| compound | space group | method | remark | excess enthalpy over a mechanical mixture of Fm3̄m RbBr and Fm3̄m AgBr [meV/atom] |
|---|---|---|---|---|
| RbAg₃Br₄ | Pm3̄m | DFT (r2SCAN) | doubtful: it includes the strain energy of another functional's geometry | 136.4 |